Calculated properties

- As1 Ga1, S<sub>As</sub>–Ga<sub>As</sub> pair, q = +1, S = 1, approx. Cs point group: DD-PBE0 on HSE06 geometries (remark: the ground state is unsure) N↑ − N↓ summed over all As atoms 0.86 electrons, N↑ − N↓ summed over all Ga atoms 1.14 electrons, N↑ − N↓ summed over all S atoms 0.00 electrons